[HSE06] ZnAlNS (Pca21, no. 29): calculated band gap = 3.78 eV
[r2SCAN+rVV10] Ag3Al2V3O12 (Ia-3d, no. 230): density = 5.28 g/cm³, energy above competing phases = 31 meV/atom, cohesive energy = 5.52 eV/atom
[r2SCAN] CuTi19N20 (Imma, no. 74): energy of formation = -1.82 eV/atom
[r2SCAN+rVV10] ZnAl2GeSb4 (P-42m): volume = 28.7 Å³/atom